Simulation summary

Calculations on polar orthorhombic (Pca21) HfO2 with Y on 3.12% of the cation sites and V on 3.12% of the cation sites (stress-free, one quasi-random Hf30YVO64 cell, uniform polarization reversal through the tetragonal structure) with PBEsol (remark: the same calculation in r2SCAN+rVV10 missed its lab check; the tetragonal structure is distorted; real films switch at far lower fields) yield an intrinsic coercive field from the path's steepest slope (forward) of 17.8 MV/cm and an intrinsic coercive field from the path's steepest slope (backward) of 14.2 MV/cm.
With r2SCAN, we obtain for Si-doped wurtzite AlN with Si on 6.25% of cation sites and charge-compensating vacancies on 2.08% of cation sites ((0001) film at +1% biaxial strain, one quasi-random Al44Si3N48 cell, uniform polarization reversal through the layered hexagonal structure) (remark: the same calculation in r2SCAN+rVV10 missed its lab check; real films switch at far lower fields) an intrinsic coercive field from the path's steepest slope (forward) of 33.5 MV/cm and an intrinsic coercive field from the path's steepest slope (backward) of 33.6 MV/cm.
With PBEsol, we obtain for wz-ZnS with a cation-site Mg concentration of 8.33% (stress-free, one quasi-random Zn44Mg4S48 cell, uniform polarization reversal through the layered hexagonal structure) (remark: the same calculation in r2SCAN+rVV10 missed its lab check; real films switch at far lower fields) an intrinsic coercive field from the path's steepest slope (forward) of 37.0 MV/cm and an intrinsic coercive field from the path's steepest slope (backward) of 36.6 MV/cm.
With r2SCAN+rVV10, we obtain for polar orthorhombic (Pca21) HfO2 with Y on 6.25% of the cation sites and V on 6.25% of the cation sites (stress-free, one quasi-random Hf28Y2V2O64 cell, uniform polarization reversal with the polar and spacer layers swapping roles) (remark: this method missed its lab check; another path to the same state is lower; real films switch at far lower fields) an intrinsic coercive field from the path's steepest slope (forward) of 11.2 MV/cm and an intrinsic coercive field from the path's steepest slope (backward) of 11.1 MV/cm.
With r2SCAN+rVV10, we obtain for wurtzite ZnO with Li on 4.17% of the cation sites and Al on 4.17% of the cation sites (stress-free, one quasi-random Zn44Li2Al2O48 cell, uniform polarization reversal through the layered hexagonal structure) (remark: this method missed its lab check; real films switch at far lower fields) an intrinsic coercive field from the path's steepest slope (forward) of 17.6 MV/cm and an intrinsic coercive field from the path's steepest slope (backward) of 17.4 MV/cm.
Calculations on cation-codoped polar orthorhombic HfO2 containing Si (3.12% of cation sites) and Ce (3.12% of cation sites) (stress-free, one quasi-random Hf30SiCeO64 cell, uniform polarization reversal through the tetragonal structure) with r2SCAN (remark: the same calculation in r2SCAN+rVV10 missed its lab check; the tetragonal structure is distorted; real films switch at far lower fields) yield an intrinsic coercive field from the path's steepest slope (forward) of 11.7 MV/cm and an intrinsic coercive field from the path's steepest slope (backward) of 11.1 MV/cm.
With r2SCAN+rVV10, we obtain for Ti-doped polar orthorhombic HfO2 (Pca2₁) with Ti on 12.5% of cation sites ((111) film at -2% biaxial strain, one quasi-random Hf28Ti4O64 cell, uniform polarization reversal with oxygen crossing the cation planes, through Pbcm) (remark: this method missed its lab check; real films switch at far lower fields) an intrinsic coercive field from the path's steepest slope (forward) of 14.4 MV/cm and an intrinsic coercive field from the path's steepest slope (backward) of 14.0 MV/cm.
With PBEsol, we obtain for hexagonal wurtzite Zn0.67Mg0.33O with 2.08% anion-site S doping (stress-free, one quasi-random Zn32Mg16O47S cell, uniform polarization reversal through the layered hexagonal structure) (remark: the same calculation in r2SCAN+rVV10 missed its lab check; real films switch at far lower fields) an intrinsic coercive field from the path's steepest slope (forward) of 12.8 MV/cm and an intrinsic coercive field from the path's steepest slope (backward) of 11.9 MV/cm.
Calculations on cation-codoped polar orthorhombic HfO2 containing Si (6.25% of cation sites) and Ti (6.25% of cation sites) (stress-free, one quasi-random Hf28Si2Ti2O64 cell, uniform polarization reversal with oxygen crossing the cation planes, through Pbcm) with r2SCAN+rVV10 (remark: this method missed its lab check; the polar phase is strongly distorted; real films switch at far lower fields) yield an intrinsic coercive field from the path's steepest slope (forward) of 24.2 MV/cm and an intrinsic coercive field from the path's steepest slope (backward) of 23.2 MV/cm.
Calculations on Pca2₁ HfO2 with 12.5% Y on cation sites, compensated by vacancies on 3.12% of O sites ((001) film at 0% biaxial strain, one quasi-random Hf28Y4O62 cell, uniform polarization reversal with the polar and spacer layers swapping roles) with r2SCAN (remark: the same calculation in r2SCAN+rVV10 missed its lab check; real films switch at far lower fields) yield an intrinsic coercive field from the path's steepest slope (forward) of 9.1 MV/cm and an intrinsic coercive field from the path's steepest slope (backward) of 3.6 MV/cm.